DFT results

We ran PBEsol on O$_{F}$ (4-fold site) in orthorhombic MgCdF$_{4}$ [Cmmm, orthorhombic] (25% O doping, +1.5% biaxial strain in the (010) plane ({110} in the parent tetragonal cell)) and found that its a is 6.963 Å, its b-axis length is 7.060 Å, its lattice parameter c is 3.290 Å, its doped-site bond distance d$_{avg}$, averaged over the 4 nearest neighbours is 2.241 Å and its ΔV$_{atom}$/V$_{atom}$ is 0.379 %.